Computed values

compound & space group & system & functional & result \\
\hline
CuAl2-type Ta2Ni & I4/mcm & Ag substituting for Ni, 1 in 8 & optB86b-vdW & density of states within about 0.4 eV of the Fermi level 0.938 states/eV per atom \\
strontium aluminum telluride (SrAl$_{2}$Te$_{4}$) & - & thin (100)-oriented layer, about 12 Å thick (on the ordered crystal's own axes) & r2SCAN & electron affinity 3.61 eV \\